SrScAu2 intermetallic in Fm-3m, No. 225 was studied in DFT-r2SCAN, where its Sc 3d orbital occupancy per atom equals 1.8, its mean energy of the filled scandium 3d states measured from the Fermi level equals -1.83 eV, its Au 5d orbital occupancy per atom equals 9.7 and its mean energy of the filled gold 5d states measured from the Fermi level equals -4.75 eV.
Within DFT-r2SCAN, VZn13 intermetallic in C2/m, No. 12 is found to have a density of states at the Fermi energy of 0.26 per eV per atom.